Computed values

zinc tin trioxide (ZnSnO3) in R3c, -3.6% (0001) biaxial strain, out-of-plane dimension fixed
functional: PBE0@PBE
calculated band gap Eg: 4.04 eV
measured: unstrained ZnSnO3 (R3c): band gap 3.4 eV